At the r2SCAN+U+rVV10 level, LiMnRuBr6 (C2) shows a volume of 25 Å^3/atom.